Fe1 Pt1 Rh1 V1 (space group No. 47) by MACE-MPA-0 (machine-learned potential) → Hill shear modulus 124.0 GPa, modulus of elasticity (Hill average) 314.3 GPa, Poisson's ratio (Voigt–Reuss–Hill average) 0.268, longitudinal acoustic velocity (polycrystalline average) 5.633 km s⁻¹, polycrystalline shear wave velocity 3.173 km s⁻¹, Debye temperature (elastic) 439.8 K
Mo3Pt5 (space group Cmmm) by MEAM (force field) (remark: doubtful: it relaxed to a cell whose proportions differ from the given one's by over 8%) → Hill shear modulus 77.38 GPa, modulus of elasticity (Hill average) 211.2 GPa, relative energy vs. the P4/mmm polymorph -39.85 meV atom⁻¹, Poisson's ratio (Voigt–Reuss–Hill average) 0.364, longitudinal acoustic velocity (polycrystalline average) 4.527 km s⁻¹, polycrystalline shear wave velocity 2.092 km s⁻¹
Bi1 P3 Sc4 (space group No. 221) by DFT-PBEsol → Hill shear modulus 56.05 GPa, modulus of elasticity (Hill average) 139.6 GPa, stiffness matrix element C11 213.9 GPa, stiffness matrix element C12 29.86 GPa, stiffness matrix element C44 39.75 GPa, Poisson's ratio (Voigt–Reuss–Hill average) 0.245
Cd5 S2 Te4 Zn1 (space group No. 156) by PET-OMat-S (machine-learned potential) → Hill shear modulus 14.83 GPa, modulus of elasticity (Hill average) 39.62 GPa, stiffness matrix element C11 60.31 GPa, stiffness matrix element C12 31.50 GPa, stiffness matrix element C13 26.49 GPa, stiffness matrix element C33 72.39 GPa